DFT results

bare GaN(10-10) surface, reaction N2H4(g) → NH2* + NH2* (dissociative adsorption; NH2 goes to the Ga atom and NH2 to the N atom) at two bonded surface atoms (bare Ga and bare N), 1.32 nm² slab cell / transition-state theory on rev-vdW-DF2//r²SCAN+rVV10 (remark: r2SCAN+rVV10 missed its lab check on barriers; its electronic state is in doubt) / log10 of the rate of crossing the barrier in s⁻¹ (from the gas at 1 Torr, per free site, 700 °C) -1.4 / log10 of the rate of crossing the barrier in s⁻¹ (from the gas at 1 Torr, per free site, 900 °C) -0.5 / log10 of the rate of crossing the barrier in s⁻¹ (from the gas at 1 Torr, per free site, 1100 °C) 0.3 / log10 of the rate constant of crossing the barrier in s⁻¹ (from the adsorbed state, 700 °C) 0.9 / log10 of the rate constant of crossing the barrier in s⁻¹ (from the adsorbed state, 900 °C) 3.5 / log10 of the rate constant of crossing the barrier in s⁻¹ (from the adsorbed state, 1100 °C) 5.4
F/NH-terminated β-Si3N4(0001) (6.0 F/nm², 6.0 NH/nm²), etch step (*N)2SiF2 + HCl(g) → (*N)SiClF2 + *NH (HCl breaking the Si-N back bond; once the site has reacted with 1 HF; the site also has a dative bond to *NH2), periodic slab with a lateral area of 1.50 nm² / transition-state theory on HSE06-D3(BJ)//r²SCAN+rVV10 with a ωB97M-V cluster correction (remark: r2SCAN+rVV10 missed its lab check on barriers) / log10 of the rate of crossing the barrier in s⁻¹ (from the gas at 1 Torr, per free site, 25 °C) -33.1 / log10 of the rate of crossing the barrier in s⁻¹ (from the gas at 1 Torr, per free site, 250 °C) -18.1 / log10 of the rate of crossing the barrier in s⁻¹ (from the gas at 1 Torr, per free site, 600 °C) -10.1 / log10 of the rate constant of crossing the barrier in s⁻¹ (from the adsorbed state, 25 °C) -28.6 / log10 of the rate constant of crossing the barrier in s⁻¹ (from the adsorbed state, 250 °C) -11.6 / log10 of the rate constant of crossing the barrier in s⁻¹ (from the adsorbed state, 600 °C) -2.6